| crystal | symmetry | system | method | energy of formation [eV] |
|---|---|---|---|---|
| NbMoN2 | #51 | neutral missing N atom (v(N)) (next to 4 Mo and 2 Nb), 32-atom simulation cell, with respect to the elemental phases | r²SCAN+SOC | 2.42 |
| Ti2Al5 | #139 | neutral interstitial Al (Al(i)), 35-atom simulation cell, Ti-rich chemical potentials | PET-OMAD-S (machine-learned potential) | 3.09 |